First-principles data

- monoclinic Ga₄N₂PAs (Cm, No. 8): r2SCAN-L (remark: doubtful: it includes the strain energy of another functional's geometry) formation energy -0.2 eV per atom
- tetragonal FeLaCN (P4/nmm, No. 129), (100) slab, 5.4 Å thin film: PET-OMat-S (machine-learned potential) surface energy per unit area 1.5 J/m2
- orthorhombic AgCa₂ (Pnma, No. 62): r2SCAN V/N 33 Å3/atom
- orthorhombic Ga₂NiIr₂Zr₃Mg (Amm2, No. 38): optB88-vdW (remark: doubtful: it includes the strain energy of another functional's geometry) formation energy -0.7 eV per atom
- tetragonal FeCaPN (P4/nmm, No. 129): MACE-MPA-0 (machine-learned potential) modulus of rigidity (Hill average) 81.19 GPa, polycrystalline Young's modulus (Hill) 206.6 GPa, single-crystal elastic constant C11 220.5 GPa, single-crystal elastic constant C12 105.6 GPa, single-crystal elastic constant C13 99.06 GPa, single-crystal elastic constant C33 333.3 GPa
- trigonal MoNb₆TaC₄ (P3m1, No. 156), neutral Ta-on-Mo antisite, 48-site supercell, all Δμ = 0 relative to the elemental phases: PBEsol formation enthalpy -0.6 eV
- hexagonal GaCu₃CdMg (P6₃mc, No. 186): WC near-Fermi-level density of states (DOS, window half-width ≈ 0.4 eV) 0.202 states/eV per atom
- orthorhombic VCuK₂Se₄ (Fddd, No. 70), (100) slab, 6.9 Å thin film: HISS (remark: doubtful: the run may have ended in a false, metastable or unconverged electronic or spin state) maximum atom-resolved spin moment 2.389 μ_B